Computed values

compound  space group  case  functional  remark  result
tetragonal Mg-Ag-In compound Mg$_5$AgIn$_4$  P4/mmm  point defect $\mathrm{V_{Ag}}$[0], 40-atom cell  DFT-PBEsol  doubtful  DOS near E$_F$ (about ±0.4 eV) 0.352 states/eV per atom
cubic dititanium carbide  Fd-3m  point defect $\mathrm{Ba_{Ti}}$, 12.5% Ba  WC  -  DOS near E$_F$ (about ±0.4 eV) 0.737 states/eV per atom
tetragonal Ca-Ni-Zn compound Ca$_2$NiZn$_7$  P-4m2  point defect $\mathrm{V_{Zn}}$[0] (site 1 of 5), 30-atom cell  r²SCAN+rVV10  -  DOS near E$_F$ (about ±0.4 eV) 0.421 states/eV per atom
triclinic ordered Hf$_{0.4}$Zr$_{0.6}$Se$_{1.4}$Te$_{0.6}$  P1  point defect $\mathrm{P_{Se}}$ (site 4 of 7), 1 in 14  GAM  -  DOS near E$_F$ (about ±0.4 eV) 0.177 states/eV per atom
trigonal zirconium palladium arsenide ZrPdAs  P31m  -  revTPSS  doubtful: the average over energy may be far from the value at the Fermi level itself, and can even change the other way  DOS near E$_F$ (about ±0.4 eV) 0.588 states/eV per atom
tetragonal silver germanide Ag$_{25}$Ge$_2$  I4/mmm  middle pair  DFT (LDA)  doubtful  DOS near E$_F$ (about ±0.4 eV) 0.271 states/eV per atom
tetragonal Ru-In compound RuIn$_2$  P4/mmm  -  r²SCAN+SOC  -  DOS near E$_F$ (about ±0.4 eV) 0.447 states/eV per atom
TaNb2MoS8  P-6m2  -  rVV10  -  DOS near E$_F$ (about ±0.4 eV) 0.519 states/eV per atom; DOS spin polarization near E$_F$ -2.50 %; maximum local spin moment 0.193 μB
rhombohedral Pt-Ni-Cu-Al compound Pt$_3$NiCuAl$_3$  R3  point defect $\mathrm{Pt_{Al}}$[0], 32-atom cell  SG4  -  DOS near E$_F$ (about ±0.4 eV) 0.417 states/eV per atom
monoclinic ordered Hf$_{0.125}$Zr$_{0.875}$N  C2/m  point defect $\mathrm{Se_{N}}$ (site 4 of 4), 1 in 24  r²SCAN+SOC  -  DOS near E$_F$ (about ±0.4 eV) 0.331 states/eV per atom
NbMoSi  Pnma  neutral Mo vacancy, 24-atom cell  DFT-PBEsol  -  DOS near E$_F$ (about ±0.4 eV) 0.580 states/eV per atom
tetragonal U-Ir-Sn compound U$_2$Ir$_2$Sn  P4/mbm  point defect $\mathrm{Ir_{Sn}}$[0], 30-atom cell  DFT (LDA)  -  DOS near E$_F$ (about ±0.4 eV) 2.303 states/eV per atom; DOS spin polarization near E$_F$ 33.35 %; cell spin magnetic moment 8.575 μB; maximum local spin moment 0.685 μB
tetragonal Nb-Fe-Ni-Ga compound NbFeNiGa  I-4m2  -  mBEEF  -  DOS near E$_F$ (about ±0.4 eV) 0.531 states/eV per atom
Sr2Cu7AgAs4  Pm  middle pair  r²SCAN+D3(BJ)  -  DOS near E$_F$ (about ±0.4 eV) 0.214 states/eV per atom; defect pairing energy (negative when pairing is favourable) -0.063 eV
tetragonal Sc-Ag-Al compound Sc$_2$AgAl$_2$  P4/mbm  -  r²SCAN+SOC  -  DOS near E$_F$ (about ±0.4 eV) 0.658 states/eV per atom
cubic Ni-Au compound NiAu$_7$  Fm-3m  point defect $\mathrm{Pd_{Au}}$ (next to 10 Au and 2 Ni), 1 in 28  hybrid DFT (HSE06)  doubtful  DOS near E$_F$ (about ±0.4 eV) 0.297 states/eV per atom
TiPt5P  P4/mmm  -  BEEF-vdW  -  DOS near E$_F$ (about ±0.4 eV) 0.645 states/eV per atom
tetragonal Mn-Fe-Pt-Ni compound Mn$_2$Fe$_4$Pt$_3$Ni$_3$  P4mm  point defect $\mathrm{Cu_{Ni}}$ (site 3 of 3), 16.7% Cu  DFT (r2SCAN)  -  DOS near E$_F$ (about ±0.4 eV) 0.664 states/eV per atom; DOS spin polarization near E$_F$ -56.42 %; cell spin magnetic moment 46.52 μB; maximum local spin moment 3.947 μB
rhombohedral Sc-Rh-Co-Zn compound Sc$_4$Rh$_2$CoZn  R-3m  point defect $\mathrm{Ag_{Rh}}$, 1 in 8  hybrid DFT (HSE06)  -  DOS near E$_F$ (about ±0.4 eV) 0.403 states/eV per atom
tetragonal calcium rhodium gallium silicide CaRh$_2$GaSi  I4mm  -  DFT (r2SCAN)  -  DOS near E$_F$ (about ±0.4 eV) 0.378 states/eV per atom
Au2Cu2Sn  P4/mbm  neutral Cu vacancy, 30-atom cell  AM05  -  DOS near E$_F$ (about ±0.4 eV) 0.280 states/eV per atom
Y2RuNi3Ga4  P-4m2  neutral Ni vacancy (4-fold site), 30-atom cell  hybrid DFT (HSE06)  -  DOS near E$_F$ (about ±0.4 eV) 0.472 states/eV per atom
hexagonal iron aluminum germanide Fe$_6$AlGe  P-6m2  -  hybrid DFT (HSE06)  -  DOS near E$_F$ (about ±0.4 eV) 0.397 states/eV per atom; DOS spin polarization near E$_F$ -37.81 %; maximum local spin moment 2.927 μB
TiFe3C  Pm-3m  -  DFT-PBEsol  -  DOS near E$_F$ (about ±0.4 eV) 0.650 states/eV per atom